Calculated properties

At the r²SCAN+U level, MnSnO3 (C2/c, no. 15) shows an electron effective mass m_e* at 6° from a of 0.36 m0 and an electron effective mass perpendicular to that direction of 0.33 m0.
At the DFT-r2SCAN level, Y3TaO7 (P1, no. 1) shows an occupation n_4d per Y atom of 1.2, an Y 4d-band center vs. VBM (occupied states) of -2.40 eV, an occupation n_5d per Ta atom of 2.3, a Ta 5d-band center vs. VBM (occupied states) of -3.89 eV, an occupation n_2p per O atom of 4.9 and an O 2p-band center vs. VBM (occupied states) of -2.07 eV.